Calculated properties

Formula; Symmetry; Theory; Result
rhombohedral Ba₆Pt₂S; No. 148; r²SCAN; "magnitude of e²qQ/h at the S site 2.32 MHz; highest zero-field quadrupole resonance frequency of the S nuclei 1.16 MHz"
tetragonal SrEuI₂F₂; No. 99; r2SCAN+rVV10; "magnitude of e²qQ/h at the Eu site 180 MHz; highest zero-field quadrupole resonance frequency of the Eu nuclei 53.9 MHz; fluorine electric field gradient (Vzz) 0.56 ×10²¹ V/m²; fluorine electric field gradient (EFG) asymmetry parameter 0.21"
cubic NbMn₄Ga; No. 216; r²SCAN; "magnitude of e²qQ/h at the Mn site 31.0 MHz; highest zero-field quadrupole resonance frequency of the Mn nuclei 8.57 MHz; gallium electric field gradient (Vzz) -1.01 ×10²¹ V/m²; gallium electric field gradient (EFG) asymmetry parameter 0.00; magnitude of e²qQ/h at the Ga site 4.18 MHz; highest zero-field quadrupole resonance frequency of the Ga nuclei 2.09 MHz"
hexagonal LaPt₃Cu₂; No. 191; r²SCAN; "magnitude of e²qQ/h at the Cu site 31.2 MHz; highest zero-field quadrupole resonance frequency of the Cu nuclei 15.6 MHz"
monoclinic Ca₄NiGa; No. 15; r²SCAN; "magnitude of e²qQ/h at the Ga site 27.2 MHz; highest zero-field quadrupole resonance frequency of the Ga nuclei 13.7 MHz"
NH4MnPO4·H2O; Pmn21; r2SCAN+U+rVV10; "magnitude of e²qQ/h at the Mn site 7.15 MHz; highest zero-field quadrupole resonance frequency of the Mn nuclei 1.92 MHz; phosphorus electric field gradient (Vzz) -1.62 ×10²¹ V/m²; phosphorus electric field gradient (EFG) asymmetry parameter 0.93"
tetragonal Th₂Pt₃CuAl₄; No. 115; r²SCAN; "magnitude of e²qQ/h at the Cu site 7.14 MHz; highest zero-field quadrupole resonance frequency of the Cu nuclei 3.57 MHz"
orthorhombic ScHfNi₁₀; No. 47; r²SCAN; "magnitude of e²qQ/h at the Hf site 2056 MHz; highest zero-field quadrupole resonance frequency of the Hf nuclei 440 MHz"
tetragonal Ta₄MnNi; No. 97; r²SCAN; "magnitude of e²qQ/h at the Mn site 1.84 MHz; highest zero-field quadrupole resonance frequency of the Mn nuclei 0.552 MHz; nickel electric field gradient (Vzz) 1.42 ×10²¹ V/m²; nickel electric field gradient (EFG) asymmetry parameter 0.00; magnitude of e²qQ/h at the Ni site 5.56 MHz; highest zero-field quadrupole resonance frequency of the Ni nuclei 2.78 MHz"
orthorhombic Ba(SeH)F; No. 38; r²SCAN; "magnitude of e²qQ/h at the H site 0.118 MHz; highest zero-field quadrupole resonance frequency of the H nuclei 0.088 MHz; selenium electric field gradient (Vzz) 40.7 ×10²¹ V/m²; selenium electric field gradient (EFG) asymmetry parameter 0.03; fluorine electric field gradient (Vzz) -1.73 ×10²¹ V/m²; fluorine electric field gradient (EFG) asymmetry parameter 0.25"
tetragonal Ca₂MgSn; No. 123; r²SCAN; "magnitude of e²qQ/h at the Mg site 6.05 MHz; highest zero-field quadrupole resonance frequency of the Mg nuclei 1.81 MHz; tin electric field gradient (Vzz) -3.70 ×10²¹ V/m²; tin electric field gradient (EFG) asymmetry parameter 0.00"
triclinic Li₂InVF₆; No. 1; r2SCAN+U; "magnitude of e²qQ/h at the V site 12.0 MHz; highest zero-field quadrupole resonance frequency of the V nuclei 2.56 MHz"
tetragonal GdNi₄As₂; No. 136; r²SCAN; "magnitude of e²qQ/h at the Ni site 7.07 MHz; highest zero-field quadrupole resonance frequency of the Ni nuclei 3.54 MHz; arsenic electric field gradient (Vzz) 7.41 ×10²¹ V/m²; arsenic electric field gradient (EFG) asymmetry parameter 0.82; magnitude of e²qQ/h at the As site 55.7 MHz; highest zero-field quadrupole resonance frequency of the As nuclei 30.8 MHz"
hexagonal Y₃Sc₃RuBi₂; No. 189; r2SCAN+rVV10; "magnitude of e²qQ/h at the Bi site 112 MHz; highest zero-field quadrupole resonance frequency of the Bi nuclei 18.7 MHz"
CaLaPtSi3; Fmmm; r²SCAN; "magnitude of e²qQ/h at the La site 10.8 MHz; highest zero-field quadrupole resonance frequency of the La nuclei 2.32 MHz"
monoclinic Cu₂Ga₂TeS₃; No. 5; r²SCAN; "magnitude of e²qQ/h at the Ga site 3.24 MHz; highest zero-field quadrupole resonance frequency of the Ga nuclei 1.63 MHz; tellurium electric field gradient (Vzz) -29.4 ×10²¹ V/m²; tellurium electric field gradient (EFG) asymmetry parameter 0.69"